Computed values

crystal; symmetry; system; functional; remark; net magnetization [μB per atom]; experiment
Co1 Y3 Zn2; P4/mmm; -; r²SCAN; -; 0.09; -
Bi1 Fe1 O3; P4mm; -1.5% uniaxial strain along [100]; SCAN; -; 0.00; Bi1 Fe1 O3 (perovskite): saturation moment per atom = 0.01 μB (in a saturating field, 5 K, weak ferromagnetism of canted antiferromagnet, epitaxial film, SQUID magnetometry)
Cl2 F2 K1 Mn1; P4/mmm; -; vdW-DF-cx; -; 0.67; -
Cu1 O3 Si1; R-3; -; HSE06; -; 0.20; -
LaYMnRh2; Pmmm; -; PBEsol; -; 0.71; -
Cu2 Fe1; Fmmm; +1.5% biaxial strain in the (001) plane, other dimensions held; PBEsol; not the ground state; 0.00; -
Sr8RuRhO12; R-3; -; HSE06; -; 0.14; -
V3Mn5Co3Zn; P3m1; on the lattice of Nb3Mn5Co3Zn; PBEsol; doubtful; 0.13; -
F6 Fe1 Rb1; R-3m; -; PBEsol; -; 0.38; -
Ge1 Mn2 Ni4 Si1; P4/mmm; -; optB88-vdW; -; 0.89; -
Fe1 Hg1 La2 O6; R-3; -; r²SCAN; -; 0.40; -
Mn2NiIn3; P4/mmm; +2% biaxial strain in the (110) plane; r²SCAN; -; 1.15; -